Computed values

- tetragonal Nb3Si: r²SCAN spectral bandwidth of optical hyperbolicity 0.00 eV, chroma 2, lightness L* 80, CIELAB a* 1, CIE b* 2, lowest of the three principal plasma energies 1.96 eV
- TiNi6Ga (P4/mmm): r²SCAN spectral bandwidth of optical hyperbolicity 0.00 eV, chroma 5, lightness L* 84.7, CIELAB a* 3, CIE b* 3, lowest of the three principal plasma energies 3.03 eV
- Mg-Pt compound MgPt7 (Fm-3m): r²SCAN spectral bandwidth of optical hyperbolicity 0.00 eV, chroma 7, lightness L* 89, CIELAB a* 1, CIE b* 7, lowest of the three principal plasma energies 7.00 eV
- Hf-W compound HfW7 (P4/mmm): r²SCAN spectral bandwidth of optical hyperbolicity 0.00 eV, chroma 3, lightness L* 79, CIELAB a* 2, CIE b* 2, lowest of the three principal plasma energies 6.06 eV
- palladium bismuth sulfide (Pd3Bi2S2) (I2_13): r²SCAN spectral bandwidth of optical hyperbolicity 0.00 eV, chroma 1, lightness L* 75.7, CIELAB a* 1, CIE b* 0.0, lowest of the three principal plasma energies 3.38 eV
- L21 Cu2ZrAl: r²SCAN spectral bandwidth of optical hyperbolicity 0.00 eV, chroma 10, lightness L* 72.6, CIELAB a* 4, CIE b* 9, lowest of the three principal plasma energies 5.47 eV
- BiFeO (P2/c): r2SCAN+rVV10 spectral bandwidth of optical hyperbolicity 0.00 eV, chroma 3, lightness L* 89, CIELAB a* 0.00, CIE b* 3, lowest of the three principal plasma energies 1.77 eV
- PrNdSb (I4/mmm): r²SCAN spectral bandwidth of optical hyperbolicity 0.00 eV, chroma 2, lightness L* 71, CIELAB a* -2, CIE b* 1, lowest of the three principal plasma energies 2.26 eV
- Hf4CO (R-3m): r2SCAN+rVV10 spectral bandwidth of optical hyperbolicity 0.00 eV, chroma 2, lightness L* 74, CIELAB a* 1, CIE b* 2, lowest of the three principal plasma energies 3.48 eV
- calcium ruthenium germanide (CaRuGe) (P4/nmm): r²SCAN spectral bandwidth of optical hyperbolicity 0.06 eV, chroma 6, lightness L* 72, CIELAB a* 2, CIE b* 6, lowest of the three principal plasma energies 1.08 eV
- Pt12Si5 (I4/m): r²SCAN spectral bandwidth of optical hyperbolicity 0.00 eV, chroma 5, lightness L* 78, CIELAB a* 0.00, CIE b* 5, lowest of the three principal plasma energies 2.95 eV
- Hf2CuAl3 (R-3m): r²SCAN spectral bandwidth of optical hyperbolicity 0.00 eV, chroma 2, lightness L* 76, CIELAB a* -2, CIE b* -1, lowest of the three principal plasma energies 3.77 eV
- titanium cobalt antimonide (Ti5CoSb2) (I4/mcm): r²SCAN spectral bandwidth of optical hyperbolicity 0.00 eV, chroma 3, lightness L* 77, CIELAB a* 0.00, CIE b* 3, lowest of the three principal plasma energies 1.90 eV
- Sr-Pt-Sn compound Sr3Pt2Sn2 (Pbcm): r²SCAN spectral bandwidth of optical hyperbolicity 0.00 eV, chroma 5, lightness L* 75, CIELAB a* 0.00, CIE b* 5, lowest of the three principal plasma energies 1.00 eV
- ScIrGe (Pnma): r²SCAN spectral bandwidth of optical hyperbolicity 0.00 eV, chroma 2, lightness L* 74, CIELAB a* 2, CIE b* 1, lowest of the three principal plasma energies 1.45 eV
- Pr4SiSe3 (I4/mmm): r2SCAN+rVV10 spectral bandwidth of optical hyperbolicity 0.00 eV, chroma 3, lightness L* 61, CIELAB a* 2, CIE b* 1, lowest of the three principal plasma energies 3.35 eV